Computed values

When trigonal K3Na(NO3)2 [P-3m1] is calculated with r2SCAN, the closest N–O contact distance is 1.33 angstrom, the closest Na–O contact distance is 2.39 angstrom and the closest K–O contact distance is 2.72 angstrom.
We ran r2SCAN on rhombohedral CaAg4P2 (calcium silver phosphide) [R-3m] and found that its closest Ag–P contact distance is 2.59 angstrom and its closest Ca–P contact distance is 3.09 angstrom.
When DyRh3B2 [P6/mmm] is calculated with r2SCAN, the closest Rh–B contact distance is 2.20 angstrom and the closest Dy–B contact distance is 3.11 angstrom.
We ran r2SCAN+rVV10 on trigonal CsRb2Bi2Br9 (cesium rubidium bismuth bromide) [P-3m1] and found that its closest Bi–Br contact distance is 2.73 angstrom, its closest Rb–Br contact distance is 3.82 angstrom and its closest Cs–Br contact distance is 3.93 angstrom.
We ran r2SCAN on cubic Cu-Ag-Bi compound Cu4AgBi [F-43m] and found that its shortest Cu–Cu distance is 2.50 angstrom, its closest Cu–Ag contact distance is 2.95 angstrom and its closest Cu–Bi contact distance is 2.95 angstrom.
We ran r2SCAN on tetragonal Sc4Si2N [I4/mmm] and found that its closest Sc–N contact distance is 2.11 angstrom and its closest Sc–Si contact distance is 2.77 angstrom.
When trigonal RbSrUBr6 (rubidium strontium uranium bromide) [P-31c] is calculated with r2SCAN+U, the closest U–Br contact distance is 2.93 angstrom, the closest Sr–Br contact distance is 3.05 angstrom and the closest Rb–Br contact distance is 3.47 angstrom.
When rhombohedral KCeMnWO6 [R3m] is calculated with r2SCAN+U, the closest W–O contact distance is 1.86 angstrom, the closest Mn–O contact distance is 2.08 angstrom, the closest Ce–O contact distance is 2.36 angstrom and the closest K–O contact distance is 2.75 angstrom.
We ran r2SCAN+rVV10 on cubic La3SbI3 [I4_132] and found that its closest La–Sb contact distance is 3.10 angstrom and its closest La–I contact distance is 3.33 angstrom.
We ran r2SCAN on orthorhombic Gd2ReB6 (gadolinium rhenium boride) [Pbam] and found that its shortest B–B distance is 1.73 angstrom, its closest Re–B contact distance is 2.37 angstrom and its closest Gd–B contact distance is 2.62 angstrom.
We ran r2SCAN on orthorhombic Sr-Cu compound Sr3Cu11 [Immm] and found that its shortest Cu–Cu distance is 2.42 angstrom and its closest Sr–Cu contact distance is 2.93 angstrom.
We ran r2SCAN+rVV10 on tetragonal Rb2Na2TeS [P4mm] and found that its closest Na–S contact distance is 2.87 angstrom, its closest Na–Te contact distance is 3.07 angstrom, its closest Rb–S contact distance is 3.40 angstrom and its closest Rb–Na contact distance is 3.52 angstrom.
When rhombohedral Ba2YTaS6 (barium yttrium tantalum sulfide) [R-3m] is calculated with r2SCAN+rVV10, the closest Ta–S contact distance is 2.41 angstrom, the closest Y–S contact distance is 2.61 angstrom and the closest Ba–S contact distance is 3.33 angstrom.
When trigonal SrCaRu2O8 (strontium calcium ruthenium oxide) [P-3m1] is calculated with r2SCAN, the closest Ru–O contact distance is 1.75 angstrom, the closest Ca–O contact distance is 2.32 angstrom and the closest Sr–O contact distance is 2.60 angstrom.
When Hf4C2AsTe [P-6m2] is calculated with r2SCAN, the closest Hf–C contact distance is 2.33 angstrom, the closest Hf–As contact distance is 2.72 angstrom and the closest Hf–Te contact distance is 2.93 angstrom.
When Hf2ZrNi4P4 [Pm] is calculated with r2SCAN, the closest Ni–P contact distance is 2.26 angstrom, the closest Hf–P contact distance is 2.51 angstrom and the closest Zr–P contact distance is 2.65 angstrom.